Calculated properties

Compound; Symmetry; System; Functional; Volumetric mass density [g cm⁻³]; Cohesive energy per atom [eV per atom]
ordered Ga₀.₅Al₀.₅Te; Cmc2₁; non-spin-polarized; r²SCAN+rVV10; 4.69; 3.38